DFT results

## single layer of SnS-type SnSe, at -2% strain along the zigzag axis with the other axis held, in a form with the cell's two metals shifted opposite ways, on the polar form's lattice
r2SCAN meta-GGA results
remark: not checked against measurements
energy relative to the polar form: 87.08 meV per 4-atom cell

## an SnS-type monolayer of GeS, in a form with the polar displacement turned along the zigzag axis, on the polar form's lattice
r2SCAN meta-GGA results
remark: not checked against measurements
energy relative to the polar form: 971.71 meV per 4-atom cell

## single layer of SnS-type GeSe, at -2% strain along the zigzag axis with the other axis held, in a form with the cell's two metals shifted opposite ways, on the polar form's lattice
r²SCAN+rVV10 results
remark: not checked against measurements; the gap closes away from the polar form, so it's sensitive to the k-mesh
energy relative to the polar form: 232.45 meV per 4-atom cell

## ML SnS (SnS structure), at +4% biaxial strain, in a form with the polar displacement turned along the zigzag axis, on the polar form's lattice
r²SCAN+rVV10 results
remark: not checked against measurements
energy relative to the polar form: 186.12 meV per 4-atom cell

## single layer of SnS-type SnTe, lowest form kept from a search in a 2×2 cell, on the polar form's lattice, space group Pmn21
r²SCAN+rVV10 results
remark: not checked against measurements; only roughly relaxed, and may have returned to the polar or another known form
energy relative to the polar form: 0.00 meV per 4-atom cell
magnitude of the electrostatic potential step across it: 0.000 V
thickness between its outer atomic planes: 3.05 Å